DFT results

Formula; Symmetry; Functional; Unit-cell edge length a [Å]; b-axis lattice constant [Å]; Lattice parameter c [Å]; ρ_calc [g/cc]; Average nearest-neighbour interatomic distance [Å]; Shortest center-to-vertex distance in the O coordination polyhedron [Å]
orthorhombic dicalcium ruthenate; Cmce; r2SCAN; 12.52; 5.287; 5.289; 4.654; 2.069; 1.934